Simulation summary

Task: estimate the r²SCANh result for Ga6In6As11P [Amm2, No. 38].
Answer: mixing energy relative to InGaP2 and InGaAs2 in the Cmmm structure 1.714 meV/atom

Task: estimate the r²SCANh result for Ga3In3AsP5 [Pm, No. 6].
Answer: mixing energy relative to InGaP2 and InGaAs2 in the Cmmm structure 1.802 meV/atom